Computed values

Mo3W5 (C2), on the lattice of Nb3W5 | DFT (PBEsol) | ρ(300 K): 7 uOhm cm
HfPd5Zn (P4/mmm) | DFT (r2SCAN) | ρ(300 K): 10 uOhm cm
Hf2PtV3 (R-3m) | DFT (r2SCAN) | ρ(300 K): 47 uOhm cm
Hf2TaAu (P4/mmm) | DFT (PBEsol) | ρ(300 K): 28 uOhm cm